Computed values

Cu$_{2}$GeTeS$_{2}$ (No. 44) by r²SCAN → shear modulus 33 GPa, Young's modulus 86 GPa